Simulation summary

Crystal & Space group & System & Method & Remark & Surface energy [J/m²] \\
\hline
Ta3TiVC5 & I4mm & (110) surface, 8.7 Å film & HSE06 hybrid DFT & doubtful: it includes the strain energy of another functional's geometry & 1.56 \\